crystal  space group  system  functional  remark  result  lab value
monoclinic CaOCl  C2/m, monoclinic  nanosheet, 3-layer  rVV10  -  VBM depth below vacuum 7.49 eV  -
NaAcPo2  R-3m  -  PET-MAD-S 1.6 (machine-learned potential)  -  E_f -1.40 eV atom⁻¹  -
orthorhombic iridium gallium oxide IrGa₂O₆  Pnnm, orthorhombic  -  r2SCAN+D3(BJ)  -  E_f -1.38 eV atom⁻¹  -
Cd2HgO3  Imm2  (010) surface, 10.8 Å film  r2SCAN  -  ⟨dNN⟩ 2.154 Å; height difference between the highest and lowest nuclei in the film 9.231 Å; closest atom–atom distance 2.083 Å  -
orthorhombic Ti₃Pt₂PdZn₂Al  Amm2, orthorhombic  neutral vacancy on the Pt sublattice, vs. pure elements, 27 atoms/cell  r2SCAN  -  formation energy 3.84 eV  -
monoclinic barium calcium silver sulfide Ba₂CaAg₂S₄  C2/m, monoclinic  -  MACE-MPA-0 (machine-learned potential)  -  volume 25.3 Å³ per atom  -
Ba6Zn6Ge3SnSi2  P-62m  -  PET-MAD-S 1.6 (machine-learned potential)  -  transverse wave speed cT in a polycrystalline solid 2.449 km s⁻¹; Debye temperature ΘD from the average sound velocity 266.0 K  -
Sc2RhPd  P4/mmm  (110) surface, 4.5 Å film  HSE06  doubtful: it includes the strain energy of another functional's geometry  γ_surf 1.38 J m-2  -
hexagonal intermetallic ZrCuGa(112̄0) surface  P6̄m2, hexagonal  d_slab = 6.2 Å  r2SCAN+D3(BJ)-ATM  -  vacuum work function 4.27 eV  -
RbVCl6  C2/m  (010) surface, 10.3 Å film  HSE06  doubtful: it includes the strain energy of another functional's geometry  γ_surf 0.01 J m-2  -
tetragonal intermetallic Nb₂Mo₃(1 1 0) surface  P4/mmm, tetragonal  d_slab = 9.0 Å  HSE06  -  vacuum work function 4.42 eV  -
β-AgGaO₂(1 0 0) surface  -  d_slab = 13.6 Å  HSE06  -  computed minimum direct band gap 1.742 eV  bulk AgGaO2 (β, cristobalite structure, Pna21): band gap = 2.18 eV